According to mBEEF, orthorhombic Zn2AuPd5Ca8 in Fmm2, no. 42 (Fmm2 ordering, 17% unlike pairs) (remark: doubtful: it includes the strain energy of another functional's geometry) has a relative energy vs. the Fmm2 ordering with 33% heteroatomic pairs of -0.273 meV/atom.